We ran r2SCAN on r2SCAN+rVV10 geometries on an O atom (in C5MoO5; bonded to C, and to Si of the surface; O-C 1.35 Å, O-surface Si 1.66 Å) of reacted Mo(CO)6 (split into C5MoO5 (on N and Si) and CO (on N and Si)) on beta-Si3N4 (0001) (clean surface) (coverage 0.67 per nm²) (remark: the surface is metastable, as it has a lower form; other products may be lower) and found that its initial-state Bader charge of O (no core hole) is -1.38 e, its Bader charge of O with the core hole (hole charge included) is -0.80 e and its screening electrons gained by the adsorbate with the core hole (Bader count, which overstates charge transfer) is 0.33.

We ran HSE06 on r2SCAN geometries on a Ga atom (bonded to 4 O at 1.85 to 1.90 Å) in amorphous gallium-zinc oxide (5:1 Ga:Zn) (defect-free, quenched sample 3) (remark: such values missed their lab check; a learned potential made the glass) and found that its C_Q(⁷¹Ga) is 20.1 MHz.

When C on Si's site next to a vacancy of O in α-quartz SiO2 (space group P3221) (net spin 0 μB at charge -2 and 1 μB at charge -3, in a metastable form at charge -2) is calculated with HISS (remark: it has rearranged away from the named sites; an unsure charge correction; from an extrapolated curve; such values missed their lab check), the reorganization energy in charge state -3, from the optimized geometry of charge state -2 is 4.56 eV.

When the Be_Ta defect in AlTa2C (space group P63/mmc) is calculated with DFT-r2SCAN, the atomic magnetic moment of beryllium is 0 μB, the Ω_rel is -3.3 Å3 and the minimum Be-C distance is 1.89 Å.

We ran DFT-HSE06 on the (Y_Hf + N_O) complex in zircon-type hafnium(IV) silicate (charge 0, spin 1, about Cs symmetry) (remark: such values missed their lab check; not corrected for spin contamination) and found that its axial ZFS DSS from the spin-spin interaction alone is 45584 MHz and its unsigned ZFS E value (electron spin dipolar term only) is 157 MHz.

We ran r2SCAN on r2SCAN+rVV10 geometries on an N atom (bonded to N and C) of intact adsorbed benzotriazole on hydroxylated anatase TiO2(001) at a terminal OH coverage of 4.7 nm⁻² (coverage 0.78 per nm²) (remark: the real surface's full reconstruction is left out) and found that its initial-state Bader charge of N (no core hole) is -0.60 e, its Bader charge of N with the core hole (hole charge included) is -0.72 e and its screening electrons gained by the adsorbate with the core hole (Bader count, which overstates charge transfer) is 0.13.

We ran r2SCAN+rVV10 on a tetragonal-phase (P4mm) BaTiO3 (001) capacitor with a SrO-ended SrRuO3(001) lower electrode and a SrO-ended SrVO3(001) upper electrode, shorted (17 cation planes thick, ending in TiO2, cubic perovskite SrRuO3 and cubic perovskite SrVO3 strained to fit the film, abrupt single-domain model, polarized away from the top interface, planes counted from the interface that the polarization points away from) (remark: not checked against measurements) and found that its DOS(EF) of cation plane 13 is 0.00030 per eV per cation, its DOS(EF) of cation plane 14 is 3e-05 per eV per cation, its DOS(EF) of cation plane 15 is 0.0043 per eV per cation, its DOS(EF) of cation plane 16 is 0.0013 per eV per cation and its DOS(EF) of cation plane 17 is 0.074 per eV per cation.

We ran r2SCAN on r2SCAN+rVV10 geometries on a C atom (in C2H3O2, which has no bond to the surface; bonded to 2 O and C) of reacted acetic acid (split into C2H3O2 (with no bond to the surface) and H (on N)) on AlN(10-10), with one NH2 on each top Al and one H on each top N (coverage 1.08 per nm²) (remark: other products may be lower) and found that its initial-state Bader charge of C (no core hole) is 1.67 e, its Bader charge of C with the core hole (hole charge included) is 0.46 e and its screening electrons gained by the adsorbate with the core hole (Bader count, which overstates charge transfer) is 0.14.

When an O atom (bonded to 1 In and 2 Ga; 3.01 Å from the defect) at an O vacancy (charge 0; the missing O was bonded to 2 Ga and 1 Zn; nearest metals Ga at 1.5 Å, Ga at 1.7 Å, Zn at 2.1 Å, Ga at 3.2 Å and In at 3.5 Å) in amorphous mixed oxide of indium, gallium and zinc in the atomic proportions 10:1:1 is calculated with DFT-r2SCAN (remark: not checked against measurements; a learned potential made the glass; it may ionize in a larger cell; with the core hole its sign may differ), the initial-state O 1s binding energy relative to the average for oxygen in the defect-free film is -0.15 eV and the initial-state O 1s core-level shift (CLS) from the same atom's binding energy in the pristine structure is -0.11 eV.

We ran RPBE on rescaled rev-vdW-DF2 geometries on subsurface interstitial N under the Sc-terminated ScSi(010) surface (axes c < a < b, the most weakly bound atom of an adsorbed layer of 5.2 N atoms/nm² (3 per cell), with the others left on the surface, most stable site up to 2.15 Å deep) (remark: the same calculation in rev-vdW-DF2 missed its lab check on pure metals) and found that its E − E(N on surface) is 0.55 eV.

We ran DD-PBE0 on HSE06 geometries on the S_O defect in MgO (magnesium monoxide) (charge +1, spin 1/2, about D2h symmetry, nucleus: Mg with 5 O at 1.95 to 2.14 Å and 1 S at 2.31 Å, 2.31 Å from the atom with the most spin, mean of 2 alike) (remark: the isotropic part lacks core polarization) and found that its ²⁵Mg Fermi contact term a_iso is 1.81 MHz and its ²⁵Mg axial hyperfine parameter b (A∥ = a + 2b) is -0.08 MHz.

When iron solute at the Σ3[1-10](112) symmetrical tilt grain boundary in body-centered cubic molybdenum (one solute atom per 0.73 nm²) is calculated with DFT-r2SCAN (remark: this method missed its lab check), the minimum segregation energy over all sites, relative to a substitutional site in bulk Mo (negative if bound) is -0.13 eV.